Calculated properties

Task: estimate the HSE06 on r2SCAN geometries result for an ordered alloy with Te on 1 of 8 P sites in InP (F-43m) (neutral In8P7Te cell of symmetry F-43m, in tension along [111], other stresses relaxed) (remark: on a coarse k-mesh that may miss the band edges).
Answer: energy gap E_g at the strain where the r2SCAN stress is largest (top of the filled states to bottom of the empty states, vanishing if the solute adds free electrons or holes) 0.00 eV

Task: estimate the r2SCAN result for mode I cleavage on (111) in InSb (indium antimonide) (F4̄3m) (cleaved between atomic layers 2.84 Å apart, one surface In-terminated and the other Sb-terminated) (remark: on a k-mesh that may miss the band edges).
Answer: calculated E_g (rigid opening δ = 0.15 Å) 0.00 eV, calculated E_g (rigid opening δ = 0.3 Å) 0.00 eV, calculated E_g (rigid opening δ = 0.45 Å) 0.00 eV, calculated E_g (rigid opening δ = 0.6 Å) 0.00 eV, calculated E_g (rigid opening δ = 0.64 Å) 0.00 eV and calculated E_g (rigid opening δ = 0.8 Å) 0.00 eV

Q: What does r2SCAN give for BAs (F-43m) (in compression along [110], other stresses relaxed) (remark: on a k-mesh that may miss the band edges)?
A: The calculated band gap at 20% compressive strain is 0.00 eV and the calculated band gap at 22% compressive strain is 0.00 eV.